Calculated properties

When the (110) surface of AuIn in P4/mmm (5.3 Å film) is calculated with PBE+rVV10L (remark: doubtful: it includes the strain energy of another functional's geometry), the surface energy γ is 0.60 J m-2.
When the neutral Zr vacancy (site 1 of 2) in NbZr3C4 in R-3m (periodic cell with 32 atoms) is calculated with DFT-PBE, the average DOS within approximately ±0.4 eV of the Fermi level is 0.283 states/eV per atom.
We ran r2SCAN+D3(BJ)-ATM+SOC on TaZr in Cmmm and found that its E_f is 0.18 eV atom⁻¹.
When a (101)-oriented surface of Ru2LaP2 in I4/mmm (3.8 Å thick film) is calculated with DFT-PBEsol, the average DOS within approximately ±0.2 eV of the Fermi level is 1.044 states/eV per atom.